DFT results

At the RPBE//rev-vdW-DF2 level, the reaction Al(CH3)Cl* → Al(CH3)* + Cl* on Ru(0001) (remark: this method puts whole depositions too far uphill) shows a surface reaction energy ΔE, each adsorbate in its own cell of -0.32 eV.
According to RPBE//rev-vdW-DF2, the reaction Mo(CH2CHCH2)Cp(CO)2* + O* → Mo(CH2CHCH2)Cp(CO)* + CO2* on Mo(110) (remark: this method puts whole depositions too far uphill) has a surface reaction energy ΔE, each adsorbate in its own cell of 1.30 eV.
According to optB88-vdW//r2SCAN+rVV10, the reaction HexSH → C6H13S* + H* (by S-H scission, with the H going to the surface's N; HexSH = hexanethiol) on TiN (100), bare (1.16 nm² surface unit cell) (remark: not checked against measurements) has a reaction energy from the separated reactants to the adsorbed products of -1.31 eV.
According to rev-vdW-DF2, the reaction AlH(acac)* → Al(acac)* + H* on Cu(111) (acac: acetylacetonate) (remark: this method puts whole depositions too far uphill) has a surface reaction energy ΔE, each adsorbate in its own cell of -0.03 eV.
According to r2SCAN+rVV10, the etch step *Ir + *Cl → IrCl(g) (the Ir is an adatom, and takes Cl from the terrace) on Ir(111) with a terrace Cl density of 1.0 per nm² (surface unit cell of 1.02 nm²) (remark: not checked against measurements; the open-shell product is less sure) has a ΔE<sub>rxn</sub> (to separated products) of 4.88 eV, a product desorption energy of 5.26 eV and a negative of the adsorption energy of the gaseous product in its most stable adsorbed form found of 5.92 eV.
At the rev-vdW-DF2//r2SCAN+rVV10 level, the reaction [C2H3O2]* + HfCpCl3 → Cl* + [C2H3O2]Hf(C5H5)Cl2 (HfCpCl3 = trichloro(cyclopentadienyl)hafnium) at a full inhibitor layer of acetic acid (bound by AcOH + OH* → C2H3O2* + H2O; 3.4 per nm²), less one molecule per cell, on a-SiO<sub>2</sub> with an OH site density of 4.1 sites/nm² (1.45 nm² surface unit cell) (remark: not checked against measurements; one patch of a glass that a learned potential made; the slab has a lower form) shows a reaction energy from the separated reactants to the adsorbed products of -0.56 eV and a ΔE<sub>rxn</sub> (separated reactants → separated products) of 0.26 eV.
According to r2SCAN+rVV10//rev-vdW-DF2, the elementary step cyclo[CH(O)CH<sub>2</sub>CH<sub>2</sub>CHCHCH<sub>2</sub>CH<sub>2</sub>CH]* → cyclo[CCH<sub>2</sub>CH<sub>2</sub>CH(O)CHCH<sub>2</sub>CH<sub>2</sub>CH]* + H* on the Rh(211) surface (remark: not checked against measurements; the slab's lower magnetic state isn't used) has a surface reaction energy ΔE, each adsorbate in its own cell of -0.23 eV.